Computed values

[r2SCAN+rVV10 with HSE06 band edges] monoclinic Pt2SnS6 in C2/m, tin-on-sulfur antisite defect (SnS), on the 4i (0.32, 0, 0.42) site (remark: further charges may be stable): no. of unpaired electrons for defect charge -1 = 1
[r2SCAN with HSE06 band edges] monoclinic ordered Sr0.25Ca0.75HfO3 in Pm, nitrogen substitutional on oxygen (NO), Wyckoff site 2c, atomic coordinates 0.69, 0.31, 0.66 (remark: further charges may be stable): no. of unpaired electrons for defect charge +3 = 2, no. of unpaired electrons for defect charge +2 = 1, no. of unpaired electrons for defect charge +1 = 2, no. of unpaired electrons for defect charge 0 = 1, no. of unpaired electrons for defect charge -1 = 0.00